Simulation summary

Calculations on an ordered alloy with Bi on 1 of 16 W sites in W [Im-3m] (neutral W15Bi cell of symmetry Pm-3m, in tension along [100], other stresses relaxed) with r²SCAN yield a true tensile stress (at 1% tensile strain) of 3.16 GPa, a true tensile stress (at 2.5% tensile strain) of 7.45 GPa, a true tensile stress (at 5% tensile strain) of 13.5 GPa, a true tensile stress (at 7.5% tensile strain) of 18.2 GPa, a true tensile stress (at 10% tensile strain) of 21.1 GPa and a true tensile stress (at 12.5% tensile strain) of 22.6 GPa.
Calculations on rhombohedral gallium oxide (Ga2O3) [No. 167] (corundum structure, uniaxial tension along [2-1-10], all other stress components relaxed) with r²SCAN (remark: past the first instability in r2SCAN) yield a true tensile stress (at 11.6% tensile strain) of 25.3 GPa, a true tensile stress (at 12.1% tensile strain) of 25.5 GPa, a true tensile stress (at 12.5% tensile strain) of 25.3 GPa, a true tensile stress (at 13.1% tensile strain) of 24.6 GPa, a true tensile stress (at 13.8% tensile strain) of 22.9 GPa and a true tensile stress (at 15% tensile strain) of 20.2 GPa.
Calculations on an ordered substitutional alloy with Rh occupying 1/16 of the Cu sites in copper (Cu) [No. 225] (charge-neutral Cu15Rh supercell (Im-3m) under uniaxial tensile stress along [110]) with RPBE yield a true tensile stress (at 10% tensile strain) of 4.26 GPa.
With r²SCAN, we obtain for cubic strontium fluoride (SrF2) [No. 225] (fluorite lattice, pulled along [111], free to deform laterally and in shear) a true tensile stress (at 15% tensile strain) of 7.15 GPa, a true tensile stress (at 17.5% tensile strain) of 7.10 GPa and a true tensile stress (at 20% tensile strain) of 6.84 GPa.
Calculations on orthorhombic hafnium disilicide (HfSi2) [No. 63] (C49 structure, axes c < a < b, in tension along [001], other stresses relaxed) with r²SCAN (remark: past the first instability in r2SCAN) yield a true tensile stress (at 12.5% tensile strain) of 20.0 GPa, a true tensile stress (at 15% tensile strain) of 22.7 GPa, a true tensile stress (at 17.5% tensile strain) of 25.2 GPa, a true tensile stress (at 20% tensile strain) of 26.6 GPa, a true tensile stress (at 22.5% tensile strain) of 27.8 GPa and a true tensile stress (at 25% tensile strain) of 28.2 GPa.
With r²SCAN, we obtain for an ordered substitutional alloy with Zn occupying 1/16 of the Ru sites in ruthenium (Ru) [No. 194] (cell formula Ru15Zn, SG P-6m2, charge 0, tensile axis [0001], other σij = 0) (remark: run without spin, though a magnetic state lies lower at the highest stress) a true tensile stress (at 1% tensile strain) of 4.83 GPa, a true tensile stress (at 2.5% tensile strain) of 11.5 GPa, a true tensile stress (at 5% tensile strain) of 21.1 GPa, a true tensile stress (at 7.5% tensile strain) of 27.9 GPa, a true tensile stress (at 10% tensile strain) of 30.7 GPa and a true tensile stress (at 12.5% tensile strain) of 31.4 GPa.
Calculations on cubic rhodium aluminide (RhAl) [No. 221] ([110] tensile deformation with full transverse and shear relaxation) with r²SCAN (remark: past the first instability in r2SCAN) yield a true tensile stress (at 25% tensile strain) of 34.1 GPa, a true tensile stress (at 27.5% tensile strain) of 33.7 GPa and a true tensile stress (at 30% tensile strain) of 32.8 GPa.
Calculations on trigonal tin disulfide (SnS2) [No. 164] (1T, tension along [2-1-10], other stresses relaxed) with r2SCAN+rVV10 yield a true tensile stress (at 15% tensile strain) of 10.2 GPa.
With RPBE, we obtain for cubic trimolybdenum silicide (Mo3Si) [No. 223] (Cr3Si structure, under uniaxial tensile stress along [110]) (remark: past the first instability in r2SCAN) a true tensile stress (at 20% tensile strain) of 28.0 GPa, a true tensile stress (at 22.5% tensile strain) of 28.6 GPa, a true tensile stress (at 25% tensile strain) of 28.8 GPa, a true tensile stress (at 27.5% tensile strain) of 28.8 GPa, a true tensile stress (at 30% tensile strain) of 28.6 GPa and a true tensile stress (at 32.5% tensile strain) of 25.9 GPa.
With GGA-PBEsol, we obtain for cubic platinum dialuminide (PtAl2) [No. 225] (cubic fluorite, constant equitriaxial tension of 2 GPa plus stretching along [111], other σ components relaxed, Δσ and Δε taken from the equitriaxial state) (remark: past the first instability in r2SCAN) a true tensile stress (at 32.5% tensile strain) of 15.5 GPa and a true tensile stress (at 35% tensile strain) of 15.1 GPa.
With r²SCAN, we obtain for cubic gallium antimonide (GaSb) [No. 216] ([111] tensile deformation with full transverse and shear relaxation) a true tensile stress (at 1% tensile strain) of 0.97 GPa, a true tensile stress (at 2.5% tensile strain) of 2.47 GPa, a true tensile stress (at 5% tensile strain) of 4.72 GPa, a true tensile stress (at 7.5% tensile strain) of 6.68 GPa, a true tensile stress (at 10% tensile strain) of 8.21 GPa and a true tensile stress (at 12.5% tensile strain) of 9.31 GPa.
With GGA-PBEsol, we obtain for cubic scandium trialuminide (Al3Sc) [No. 221] (L1_2 structure, uniaxial tension along [211], all other stress components relaxed) (remark: past the first instability in r2SCAN) a true tensile stress (at 17.5% tensile strain) of 13.9 GPa, a true tensile stress (at 20% tensile strain) of 14.6 GPa, a true tensile stress (at 22.5% tensile strain) of 14.9 GPa, a true tensile stress (at 25% tensile strain) of 14.9 GPa and a true tensile stress (at 27.5% tensile strain) of 14.3 GPa.
With GGA-PBEsol, we obtain for orthorhombic titanium disilicide (TiSi2) [No. 63] (C49 structure with a < c < b, stretched along [010] under uniaxial stress) a true tensile stress (at 30% tensile strain) of 21.4 GPa.
With RPBE, we obtain for orthorhombic disilicon dinitride oxide (Si2N2O) [No. 36] (sinoite structure, axes c < b < a, uniaxial tension along [010], other stresses relaxed) a true tensile stress (at 1% tensile strain) of 2.21 GPa, a true tensile stress (at 2.5% tensile strain) of 5.61 GPa, a true tensile stress (at 5% tensile strain) of 11.3 GPa, a true tensile stress (at 7.5% tensile strain) of 16.9 GPa, a true tensile stress (at 10% tensile strain) of 22.2 GPa and a true tensile stress (at 12.5% tensile strain) of 27.3 GPa.
Calculations on hexagonal boron nitride (BN) [No. 194] (layered hexagonal, tensile strain along [2-1-10], remaining stress components relaxed to zero) with optB88-vdW (remark: past the first instability in r2SCAN+rVV10) yield a true tensile stress (at 25% tensile strain) of 104.1 GPa, a true tensile stress (at 27.5% tensile strain) of 106.3 GPa, a true tensile stress (at 30% tensile strain) of 107.3 GPa, a true tensile stress (at 32.5% tensile strain) of 107.3 GPa, a true tensile stress (at 35% tensile strain) of 107.5 GPa and a true tensile stress (at 37.5% tensile strain) of 106.9 GPa.
With r²SCAN, we obtain for an ordered substitutional alloy with Cu occupying 1/16 of the Mo sites in molybdenum (Mo) [No. 229] (Mo15Cu cell in Pm-3m, no net charge, uniaxial-stress tension in [100], other stress components zero) a true tensile stress (at 1% tensile strain) of 3.34 GPa, a true tensile stress (at 2.5% tensile strain) of 7.98 GPa, a true tensile stress (at 5% tensile strain) of 14.6 GPa, a true tensile stress (at 7.5% tensile strain) of 20.0 GPa, a true tensile stress (at 10% tensile strain) of 23.9 GPa and a true tensile stress (at 11.2% tensile strain) of 24.9 GPa.